First-principles data

According to HSE06, the (100) surface of RuIr4 in I4/m (15.1 Å film) has a calculated energy gap of 0.00 eV.
According to HSE06, the (100) facet of Hf4Ru3Ir intermetallic in I4/mmm (slab thickness = 4.6 Å) has a calculated energy gap of 0.00 eV.
According to HSEsol, the (001) facet of Ag8In intermetallic in I4/mmm (slab thickness = 4.1 Å) has a calculated energy gap of 0.00 eV.
According to r²SCAN, Sc4ZrRu5 in P4/mmm has a calculated energy gap of 0.00 eV.
At the PBEsol level, the (11-20) facet of lanthanum gold arsenide (LaAuAs) in P3m1 (slab thickness = 4.4 Å) shows a calculated energy gap of 0.00 eV.
According to HISS, the (100) facet of Ti5PtZn2 intermetallic in I4/mmm (slab thickness = 3.8 Å) has a calculated energy gap of 0.00 eV.
According to HISS, the (10-10) facet of scandium zinc aluminum silicide (Sc3ZnAl3Si2) in P-62m (slab thickness = 17.4 Å) has a calculated energy gap of 0.00 eV.
At the TASK level, the (100) facet of YPd2Zn4 intermetallic in P42/mnm (slab thickness = 11.0 Å) shows a calculated energy gap of 0.00 eV.
At the PBEsol level, ordered Cd0.4Zn0.6S in C2 shows a calculated energy gap of 1.54 eV.
According to HSE03+SOC, the (110) facet of Sc2HfIn intermetallic in P4/mmm (slab thickness = 9.2 Å) has a calculated energy gap of 0.00 eV.
At the r²SCAN level, Nb4B2SnAs (11-20) in P-6m2 (slab thickness = 6.6 Å) shows a calculated energy gap of 0.00 eV.
At the SOGGA11-X level, cubic gallium(III) antimonide shows a calculated energy gap of 2.04 eV. Experimentally, it has a band gap of 0.68 eV (zinc-blende, direct).